First-principles data

Q: What does PBE give for TiMoCo4 (P-6m2)?
A: The E_f is -0.1 eV/atom.

Q: What does WC give for Bi2LiNaO6 (R3)?
A: The E_f is -1.2 eV/atom.

Q: What does SevenNet-0 (machine-learned potential) give for GeMn6Pb (P-6m2)?
A: The E_f is 0.3 eV/atom.

Task: estimate the SevenNet-l3i5 (machine-learned potential) result for GeO8Si2Sr2 (P4bm).
Answer: E_f -2.6 eV/atom

Task: estimate the RPBE result for HfO6Sr2Zr (I4/m) (remark: doubtful: it includes the strain energy of another functional's geometry).
Answer: E_f -3.1 eV/atom

Task: estimate the PBEsol result for Ge3N8SiZn4 (P1) (remark: doubtful: it includes the strain energy of another functional's geometry).
Answer: E_f -0.5 eV/atom

Task: estimate the r2SCAN result for NiPSc (Pnma) (remark: doubtful: it includes the strain energy of another functional's geometry).
Answer: E_f -1.3 eV/atom

Q: What does PBEsol give for TaNbPt6 (P4/mmm) (remark: doubtful: it includes the strain energy of another functional's geometry)?
A: The E_f is -0.5 eV/atom.